First-principles data

When V_Ag in Ag₂CdSiSe₄ in Pmn2₁ is calculated with the study of a defect (r2SCAN, against HSE06's band edges), the E_f(defect) at EF = (EV + EC)/2 for the most favorable chemical potentials is 0.00 eV.
When In on Cd's site in CdSc2S4 in Fd-3m is calculated with the study of a defect (r2SCAN, against HSE06's band edges), the E_f(defect) at EF = (EV + EC)/2 for the most favorable chemical potentials is -0.74 eV.